ScAgHfSe4 (Imma) was studied in PET-MAD-S 1.6 (machine-learned potential), where its formation energy equals -1.39 eV/atom. Within SCAN, Sn₃Cd₃SSe₅ (P3m1) (remark: doubtful: it includes the strain energy of another functional's geometry) is found to have a formation energy of -0.41 eV/atom. Ta₆W₅Mo intermetallic (Immm) was studied in SOGGA11, where its formation energy equals -0.12 eV/atom. Within MACE-MPA-0 (machine-learned potential), Ti₇Te (titanium telluride) (Fm-3m) is found to have a formation energy of -0.13 eV/atom. Mg₂Sc₆N (magnesium scandium nitride) (Fm-3m) was studied in PET-MAD-S 1.6 (machine-learned potential), where its formation energy equals -0.52 eV/atom. ordered ScW₀.₅Mo₀.₅ (P4mm) was studied in SCAN (remark: doubtful: it includes the strain energy of another functional's geometry), where its formation energy equals 0.05 eV/atom. Within PET-MAD-S 1.6 (machine-learned potential), AlIn₅P₆ (aluminum indium phosphide) (P31m) is found to have a formation energy of -0.42 eV/atom. Within DFT (PBEsol), Hf₂ZrNi₄As₄ (hafnium zirconium nickel arsenide) (I-42m) is found to have a formation energy of -0.72 eV/atom. Within MACE-MPA-0 (machine-learned potential), Ta2Co3Ag2 (R3m) is found to have a formation energy of 0.33 eV/atom. Within PET-OMAD-S (machine-learned potential), Zr₄CdC₃ (zirconium cadmium carbide) (P6₃/mmc) is found to have a formation energy of -0.79 eV/atom. Within DFT (LDA), Ga₃AlPSb₃ (Pmm2) (remark: doubtful: it includes the strain energy of another functional's geometry) is found to have a formation energy of -0.17 eV/atom. Within SCAN, Ba5MgTe5S (Cm) (remark: doubtful: it includes the strain energy of another functional's geometry) is found to have a formation energy of -1.84 eV/atom.